Y$_4$SnBiSe$_2$ in P2/m by r²SCAN+rVV10 → bare plasma frequency ω$_{pl}$ 3.55 eV, root-mean-square Fermi velocity 7.14 ×10⁵ m/s, ρ$_0$ × λ 28.0 ×10⁻¹⁶ Ω m², ħω_p,min 3.50 eV, maximum plasma frequency 3.62 eV, resistivity–mean free path product along the best axis 26.8 ×10⁻¹⁶ Ω m²
Ca2Rh5ZnP2 in P4/mbm by r2SCAN meta-GGA → bare plasma frequency ω$_{pl}$ 2.95 eV, root-mean-square Fermi velocity 4.50 ×10⁵ m/s, ρ$_0$ × λ 26.7 ×10⁻¹⁶ Ω m², ħω_p,min 1.84 eV, maximum plasma frequency 4.39 eV, resistivity–mean free path product along the best axis 12.3 ×10⁻¹⁶ Ω m²
Co2HfGa in P4/mmm by r2SCAN meta-GGA → bare plasma frequency ω$_{pl}$ 3.72 eV, root-mean-square Fermi velocity 5.06 ×10⁵ m/s, ρ$_0$ × λ 19.3 ×10⁻¹⁶ Ω m², ħω_p,min 3.61 eV, maximum plasma frequency 3.95 eV, resistivity–mean free path product along the best axis 15.6 ×10⁻¹⁶ Ω m²
SrNiPdBi$_2$ in P2$_1$/m by r2SCAN meta-GGA → bare plasma frequency ω$_{pl}$ 3.79 eV, root-mean-square Fermi velocity 5.22 ×10⁵ m/s, ρ$_0$ × λ 19.6 ×10⁻¹⁶ Ω m², ħω_p,min 2.66 eV, maximum plasma frequency 4.27 eV, resistivity–mean free path product along the best axis 15.5 ×10⁻¹⁶ Ω m²